DFT results

| Crystal | Symmetry | Method | Result |
|---|---|---|---|
| C13H14N4S | Pc | r²SCAN+rVV10 | electron mass (at 17° from c) 13 m_e; electron mass (along b) 17 m_e; electron mass (at 17° from the normal to the bc plane) 26 m_e |
| C14H14N12O6Zn | P-1 | r²SCAN+rVV10 | electron mass (at 2° from b) 19 m_e |
| yttrium ruthenium chloride (Y6RuCl10) | P-1 | r²SCAN+rVV10 | electron mass (at 7° from [110]) 4.0 m_e; electron mass (at 27° from [101]) 7.4 m_e; electron mass (at 19° from [011]) 22 m_e |
| FePO4·2H2O | P21/c | r²SCAN+U | electron mass (along a) 5.8 m_e |
| Pb3Zn3WO14P2 | P321 | DFT (r2SCAN) | electron mass (in the ab plane) 24 m_e; electron mass (along c) 0.91 m_e |
| MnCs2Cl4F2 | I4/mmm | r²SCAN+U+rVV10 | electron mass (in the ab plane) 3.3 m_e |
| AlCaNaSi2O7 | P21 | DFT (r2SCAN) | electron mass (along c) 0.46 m_e; electron mass (along b) 0.46 m_e; electron mass (along a) 0.54 m_e |
| ScNa3Si2O7 | Pnma | DFT (r2SCAN) | electron mass (along b) 0.55 m_e; electron mass (along a) 0.60 m_e; electron mass (along c) 0.63 m_e |
| yttrium silver oxide (YAg2O4) | C2/c | DFT (r2SCAN) | electron mass (at 2° from c) 1.6 m_e; electron mass (at 2° from the normal to the bc plane) 2.3 m_e; electron mass (along b) 3.3 m_e |
| Sr11Ge4N6 | P4/nbm | DFT (r2SCAN) | electron mass (in the ab plane) 2.1 m_e; electron mass (along c) 3.6 m_e |
| cesium yttrium tantalum oxide (Cs3YTa2O8) | P-3m1 | DFT (r2SCAN) | electron mass (in the ab plane) 0.48 m_e; electron mass (along c) 0.50 m_e |
| sodium lithium actinium arsenide (NaLi2AcAs2) | P-3m1 | DFT (r2SCAN) | electron mass (in the ab plane) 0.40 m_e; electron mass (along c) 1.4 m_e |
| NaBrCl3 | P1 | r²SCAN+rVV10 | electron mass (along [110]) 0.75 m_e; electron mass (at 6° from [101]) 38 m_e |
| calcium lanthanum selenide (CaLa2Se4) | Cmcm | r²SCAN+rVV10 | electron mass (along a) 0.38 m_e; electron mass (along b) 1.1 m_e; electron mass (along c) 2.4 m_e |
| yttrium zinc palladium oxide (Y2ZnPdO6) | P21/c | DFT (r2SCAN) | electron mass (along b) 1.7 m_e; electron mass (at 5° from the normal to the ab plane) 2.3 m_e; electron mass (at 5° from a) 3.8 m_e |
| W2O13P3 | P-1 | r²SCAN+U | electron mass (along a) 4.0 m_e; electron mass (at 12° from c) 46 m_e |